Calculated properties

Calculations on the (312) surface of tetragonal TiSb2 (titanium diantimonide) (space group I4/mcm) with r²SCAN yield a specific surface energy of 0.91 J/m2. With r²SCAN+rVV10, we obtain for the (010) surface of K4ZnBi2 (space group C2221) a specific surface energy of 0.28 J/m2.